Within r²SCAN+rVV10, C12H20N12Na2NiO18 [P-1] is found to have an exfoliation energy without relaxing the layer of 91.2 meV/Å², a layer spacing in the crystal of 5.20 Å and a shortest contact between layers of 1.69 Å.

Within r²SCAN+rVV10, PdSbTe3 [C2/m] is found to have an exfoliation energy without relaxing the layer of 49.8 meV/Å², a layer spacing in the crystal of 5.76 Å and a shortest contact between layers of 3.38 Å.

BiInS2 [P2_1/m] was studied in r²SCAN+rVV10, where its exfoliation energy without relaxing the layer equals 45.0 meV/Å², its layer spacing in the crystal equals 4.53 Å and its shortest contact between layers equals 3.17 Å.

Ga(NH3)F3 [Aem2] was studied in r²SCAN+rVV10, where its exfoliation energy without relaxing the layer equals 216.3 meV/Å², its layer spacing in the crystal equals 4.78 Å and its shortest contact between layers equals 1.86 Å.

C4H10BaN8O6 [P-1] was studied in r²SCAN+rVV10, where its exfoliation energy without relaxing the layer equals 234.7 meV/Å², its layer spacing in the crystal equals 10.83 Å and its shortest contact between layers equals 1.68 Å.

Within r²SCAN+rVV10, CsF·2H2O [Pmc2_1] is found to have an exfoliation energy without relaxing the layer of 106.6 meV/Å², a layer spacing in the crystal of 5.83 Å and a shortest contact between layers of 1.68 Å.

C10H9CdNO8 [P-1] was studied in r²SCAN+rVV10, where its exfoliation energy without relaxing the layer equals 25.6 meV/Å², its layer spacing in the crystal equals 10.79 Å and its shortest contact between layers equals 1.79 Å.

Within r²SCAN+rVV10, InPS4 [P2_1/c] is found to have an exfoliation energy without relaxing the layer of 17.2 meV/Å², a layer spacing in the crystal of 5.96 Å and a shortest contact between layers of 3.51 Å.

Within r²SCAN+rVV10, C8H5N4NaO4 [P-1] is found to have an exfoliation energy without relaxing the layer of 34.2 meV/Å², a layer spacing in the crystal of 6.66 Å and a shortest contact between layers of 1.76 Å.

Ge4SiS6 [Cc] was studied in r²SCAN+rVV10, where its exfoliation energy without relaxing the layer equals 19.2 meV/Å², its layer spacing in the crystal equals 6.43 Å and its shortest contact between layers equals 3.14 Å.

Within r²SCAN+rVV10, C16H14O6Zn [P21] is found to have an exfoliation energy without relaxing the layer of 27.3 meV/Å², a layer spacing in the crystal of 5.32 Å and a shortest contact between layers of 1.66 Å.

Within r²SCAN+U+rVV10, Mn2SiO3(OH)2·H2O [Pca2_1] is found to have an exfoliation energy without relaxing the layer of 72.8 meV/Å², a layer spacing in the crystal of 7.18 Å and a shortest contact between layers of 1.56 Å.

K3Na8Fe(NO3)2(SO4)6·6H2O [R-3] was studied in r²SCAN+U+rVV10, where its exfoliation energy without relaxing the layer equals 72.2 meV/Å², its layer spacing in the crystal equals 8.24 Å and its shortest contact between layers equals 1.75 Å.

Within r²SCAN+rVV10, KScGe2Br8 [P-1] is found to have an exfoliation energy without relaxing the layer of 18.5 meV/Å², a layer spacing in the crystal of 7.34 Å and a shortest contact between layers of 3.30 Å.

KFeH4P4O14 [P-1] was studied in r²SCAN+U+rVV10, where its exfoliation energy without relaxing the layer equals 97.7 meV/Å², its layer spacing in the crystal equals 7.62 Å and its shortest contact between layers equals 1.51 Å.

Within r²SCAN+rVV10, BiIn2GaS6 [P2_1/m] is found to have an exfoliation energy without relaxing the layer of 94.5 meV/Å², a layer spacing in the crystal of 9.98 Å and a shortest contact between layers of 3.11 Å.

Within r²SCAN+rVV10, Tl4BiF7 [C2/m] is found to have an exfoliation energy without relaxing the layer of 42.3 meV/Å², a layer spacing in the crystal of 5.85 Å and a shortest contact between layers of 2.81 Å.

BiAlCl6 [P2_1/c] was studied in r²SCAN+rVV10, where its exfoliation energy without relaxing the layer equals 11.8 meV/Å², its layer spacing in the crystal equals 4.32 Å and its shortest contact between layers equals 3.21 Å.

C26H22N4O10Zn2 [P-1] was studied in r²SCAN+rVV10, where its exfoliation energy without relaxing the layer equals 25.4 meV/Å², its layer spacing in the crystal equals 4.68 Å and its shortest contact between layers equals 2.07 Å.

Within r²SCAN+rVV10, AgH4Te [C2/m] is found to have an exfoliation energy without relaxing the layer of 10.7 meV/Å², a layer spacing in the crystal of 6.78 Å and a shortest contact between layers of 2.46 Å.

C15H10KNO5 [P2_1] was studied in r²SCAN+rVV10, where its exfoliation energy without relaxing the layer equals 45.9 meV/Å², its layer spacing in the crystal equals 10.93 Å and its shortest contact between layers equals 2.14 Å.

Within r²SCAN+rVV10, Ca2Bi10O17 [Cm] is found to have an exfoliation energy without relaxing the layer of 31.1 meV/Å², a layer spacing in the crystal of 9.27 Å and a shortest contact between layers of 3.04 Å.